Q: What does PET-OMat-S+D3(BJ) (machine-learned potential) give for orthorhombic Br1 S1 (Aea2) (6 GPa) (remark: without LO-TO splitting)?
A: The top optical phonon is 532 cm⁻¹.

Q: What does LDA give for trigonal Ge1 Si5 (P3m1) (remark: without LO-TO splitting)?
A: The top optical phonon is 508 cm⁻¹.

Task: estimate the HSE06 result for rhombohedral Au1 F6 Fe1 (R-3) (+1.6% biaxial (10-10) strain at constant perpendicular cell length) (remark: without LO-TO splitting).
Answer: top optical phonon 586 cm⁻¹

Q: What does MACE-MPA-0 (machine-learned potential) give for orthorhombic Nb2 Si6 Ta1 (C222) (remark: without LO-TO splitting)?
A: The top optical phonon is 389 cm⁻¹.

Q: What does MACE-MPA-0+D3(BJ) (machine-learned potential) give for ScHOSe (P21/m) (remark: without LO-TO splitting)?
A: The top optical phonon is 3274 cm⁻¹.

Q: What does SevenNet-l3i5 (machine-learned potential) give for trigonal C2 N1 Ti3 (P-3m1) (+1.6% strain applied along the [1-100] axis) (remark: without LO-TO splitting)?
A: The top optical phonon is 659 cm⁻¹.

Q: What does PET-OMAD-S (machine-learned potential) give for monoclinic Ag1 Au1 Rb2 Se2 (C2/m) (remark: without LO-TO splitting)?
A: The top optical phonon is 260 cm⁻¹.

Task: estimate the HSE06 result for tetragonal Ag2 Ca1 Mg2 (I4/mmm) (remark: without LO-TO splitting).
Answer: top optical phonon 266 cm⁻¹

Q: What does PBEsol give for B19 MoIr (ε_biax = -1% in the (001) plane) (remark: without LO-TO splitting)?
A: The top optical phonon is 228 cm⁻¹.

Q: What does MACE-MPA-0 (machine-learned potential) give for ZnGe4O9 (C2) (remark: without LO-TO splitting)?
A: The top optical phonon is 870 cm⁻¹.

Q: What does r2SCAN give for tetragonal As1 Au2 Cu1 S4 (I-42m) (lattice parameters set to CuAu2AsSe4 values) (remark: without LO-TO splitting)?
A: The top optical phonon is 234 cm⁻¹.

Q: What does MEAM (force field) give for D022 VNi3 (I4/mmm) (remark: without LO-TO splitting)?
A: The top optical phonon is 426 cm⁻¹.